Calculated properties

crystal, symmetry, functional, remark, enthalpy of mixing ΔH_mix from the I-4 end members Si5C4Ge and Sn5C4Ge [meV atom⁻¹]
Sn4SiC4Ge, I-4, r2SCAN, doubtful: it includes the strain energy of another functional's geometry, 23.27